[DFT (LDA)] TiIrRuCu (No. 47): enthalpy of formation = -0.37 eV atom⁻¹
[optB86b-vdW] CdBe5S5Se (No. 156): enthalpy of formation = -1.01 eV atom⁻¹
[TM] ZrPt2SSe5 (No. 8): calculated bandgap energy = 0.59 eV
[DFT-r2SCAN] In4SiO8 (No. 12): density = 6.063 g cm⁻³, avg. NN distance rNN = 1.963 Å, lattice parameter b = 3.185 Å, c lattice constant = 10.08 Å, lattice parameter β (conventional cell) = 127.4 °, average Si-site bond length (6 nearest neighbors) = 1.883 Å